Computed values

Si (Fd-3m) doped with 0.781 at.% substitutional Mn (3.9×10²⁰ cm⁻³), non-SOC calculation, ordered array of neutral impurities, host at its undoped r2SCAN lattice constants
functional: r2SCAN meta-GGA
remark: not checked against measurements
dopant scattering potential for electrons (rms matrix element times cell volume, between states 0.58 Å⁻¹ apart and 0.04 eV from the band edge): 19 eV Å³

Ge-doped ZnO (P63mc, 2.08% of Zn sites substituted, 8.8×10²⁰ cm⁻³), neutral dopants in a periodic supercell, lattice constants fixed at the undoped r2SCAN values, 3m site symmetry, without SOC
functional: HSE06 on r2SCAN geometries
remark: not checked against measurements
dopant scattering potential for electrons (rms matrix element times cell volume, between states 0.60 Å⁻¹ apart and 1.05 eV from the band edge): 140 eV Å³

R3m-phase InGaZnO₄ doped on the Zn site at P/(P + Zn) = 11.1 at.% (1.4×10²¹ P atoms/cm³), non-SOC calculation, crystal with distinct Ga and Zn layers, ordered array of charge-neutral dopants, local symmetry C_s, undoped lattice constants from r2SCAN
functional: TASK on r2SCAN geometries
remark: not checked against measurements; the host is distorted throughout the cell; another form is close in energy, and other methods may prefer it
dopant scattering potential for electrons (rms matrix element times cell volume, between states 0.73 Å⁻¹ apart and 1.51 eV from the band edge): 29 eV Å³

Mo-doped Zn₂SnO₄ (P₄₁₂₂) with 6.25% of the Sn sites substituted (7.7×10²⁰ cm⁻³), non-SOC calculation, ordered array of neutral impurities, host at its undoped r2SCAN lattice constants
functional: TASK on r2SCAN geometries
remark: not checked against measurements
dopant scattering potential for electrons (rms matrix element times cell volume, between states 0.63 Å⁻¹ apart and 1.11 eV from the band edge): 62 eV Å³